DFT results

Formula; System; Theory; Remark; Result
reaction Ru(cymene)* + O* → Ru(cyclo[C(C(CH3)2)CHCHC(CH3)CHCH])* + OH* on Ru(10-11); cymene: p-cymene; r2SCAN+rVV10//rev-vdW-DF2; this method puts whole depositions too far uphill; energy change of the surface reaction, each species adsorbed on its own -0.29 eV
bare TiN(100); reaction RuO4 → RuO2* + O* + O* (in which further bonds part too), 1.16 nm² cell; rev-vdW-DF2//r2SCAN+rVV10; "r2SCAN+rVV10 missed its lab check on barriers; a higher saddle may lie on the way; other bonds change too; the adsorbed molecule has a nearly broken bond"; Ea from the adsorbed state 1.67 eV
α-cristobalite SiO2(101) with 4.9 Q³ silanols/nm²; "O atom (in Cl3H2HfO2Y; bonded to Hf and Y) of the adsorbed product of the step Y-O-H* + HfCl4 → Y-O-HfCl3* + HCl (earlier: YCp3 binds at O-H and loses Cp as CpH, then H2O replaces the grafted group's Cp with OH, releasing CpH (twice)), areal coverage of 0.61 per square nanometer"; HSE06 ΔSCF on r2SCAN+rVV10 geometries; "its lab check passed, but had no case like this; one OH had gained or lost an atom beforehand, which the equation doesn't show; the product may have lower forms"; "O 1s core-level binding energy (CLBE, from the surface's pre-adsorption vacuum level, aligned to one measured peak) 536.16 eV; O 1s binding energy shift relative to the substrate peak -1.79 eV"
(0001) surface of β-Si3N4 with 6.0 OH and 6.0 NH groups per square nanometre; MoF6 adsorbed, at a gas pressure of 10 Pa, in a 1.50 nm² simulation cell; transition-state theory on rev-vdW-DF2//r2SCAN+rVV10; "not checked against measurements; includes a surface proton's move; the slab has a lower form"; log10 of the equilibrium fractional coverage by the intact molecule at 250 °C, ignoring reactions -9.9